otherwise H-passivated Si(001)-2×1 surface with rebonded SB steps, reaction GaCl3(g) → GaCl2* + Cl* (dissociative adsorption) at the two atoms of the upper terrace's last dimer (bare Si and bare Si), 4.73 nm² slab cell
functional: r2SCAN+rVV10
length of the newly formed Ga-Si bond in the product: 2.37 Å
length of the newly formed Cl-Si bond in the product: 2.12 Å